DFT results

According to DFT-PBEsol, W_{Al} in delafossite copper(I) aluminate (R-3m) (1 in 13) has a ΔE_sub of 6.3 eV.